With transition-state theory on HSE06-D3(BJ)//r2SCAN+rVV10 (no better than guessing on published processes), we obtain for the initial uptake of dicarbonyl(cyclopentadienyl)(ethyl)ruthenium with no inhibitor on Cu2O(100) at a bridging OH coverage of 5.6 nm⁻² (a proxy for the native oxide on Cu) versus amorphous SiO2 at a surface OH coverage of 4.1 nm⁻² (at 10 Pa precursor) (remark: r2SCAN+rVV10 missed its lab check on sticking probabilities; first steps on ideal surfaces, not a film's selectivity; one patch of a glass that a learned potential made; the slab has a lower form; this approach missed its lab check on selectivity; uptake on SiO2 is rough; uptake on oxidised Cu may be too high) a log10 of the uptake rate on oxidised Cu over that on SiO2 at 150 °C of -5.2 and a log10 of the uptake rate on oxidised Cu over that on SiO2 at 250 °C of -4.5.